| crystal | space group | system | theory | remark | result |
|---|---|---|---|---|---|
| formation of SiOC(CH₃)(CHC(CH₃)(O))* and CH₃* from Si(CH₃)(OC(CH₃)(CHC(CH₃)(O)))* on the (110) surface of molybdenum | - | - | harmonic transition-state theory on rev-vdW-DF2 | this method missed its lab check on barriers | log10 k_fwd (s⁻¹) at 200 °C 0.7; log10 k_fwd (s⁻¹) at 300 °C 2.8; log10 k_fwd (s⁻¹) at 400 °C 4.3; base-10 logarithm of the per-site reverse rate constant in s⁻¹ at 300 °C and unit coverages 4.1 |
| acac* + N₂H₄* → Hacac* + NH₂NH* on Ru(101̄1) | - | Hacac: acetylacetone (enol), acac: acetylacetonate | rev-vdW-DF2 | the barrier may be too low, as DFT didn't follow the whole path | r(N···H) of the scissile bond in the transition structure 1.77 Å; O–H distance in the transition state, forming bond 1.02 Å; absolute value of the transition-state imaginary frequency, frozen slab 62 cm^-1; net adsorbate charge at the transition state from Bader analysis -1.05 e; change in forward activation energy on including zero-point energy -0.05 eV |
| the reaction cyclo[CH(O)CH2CHCHCHCH2CH2CH]* + O* → cyclo[CH(O)CH2CHCHCHCHCH2CH]* + OH* on Cu(111) | - | - | harmonic transition-state theory on RPBE//rev-vdW-DF2 | - | lg(k_f/s⁻¹) at 200 °C, site-normalised, unit coverages 7.9; lg(k_f/s⁻¹) at 300 °C, site-normalised, unit coverages 8.8; lg(k_f/s⁻¹) at 400 °C, site-normalised, unit coverages 9.4; base-10 logarithm of the per-site reverse rate constant in s⁻¹ at 300 °C and unit coverages 4.7 |
| GeH₃(CF₃)⁺ → H⁺ + GeH₂(CF₃) in the gas phase | - | - | ωB97M-V//ωB97X-D3(BJ) | not checked against measurements | 0 K dissociation energy 6.60 eV |
| polar orthorhombic HfO₂ | Pca2₁ | N incorporated on the O sublattice complexed with the O vacancy, charge 0, spin 1/2, on the O site with 3 Hf at a mean 2.10 Å and the O site with 4 Hf at a mean 2.18 Å, about C1 symmetry, nucleus: Hf with 6 O at 2.06 to 2.26 Å and 1 N at 2.14 Å, 6.39 Å from the atom with the most spin | r²SCAN on HSE06 geometries | the electron may be partly the host's own | spin-up minus spin-down electron count in the atom's Voronoi cell 0.011 electrons |
| H–P bond cleavage in adsorbed PH, leaving H* and P*, on NiSi₂(111) with Si termination | - | - | r²SCAN+rVV10//rev-vdW-DF2 | not checked against measurements | ΔE of reaction with adsorbates at infinite separation -0.55 eV |
| electron-impact dissociative attachment of MoCl₅(SH) gas forming MoCl₄(SH) and Cl⁻ | - | - | r²SCAN-D4//ωB97X-D3(BJ) | not checked against measurements | thermodynamic threshold (T = 0 K) -2.23 eV |
| gas-phase reaction SiH3I → SiH3 + I | - | - | ωB97M-V//PBE0-D3(BJ) | - | bond dissociation enthalpy at 298 K 300.9 kJ/mol; reaction Gibbs energy, Δ_rG, at T = 298 K and p = 1 bar 263 kJ/mol; reaction Gibbs energy, Δ_rG, at T = 500 K and p = 1 bar 237 kJ/mol; reaction Gibbs energy, Δ_rG, at T = 700 K and p = 1 bar 212 kJ/mol |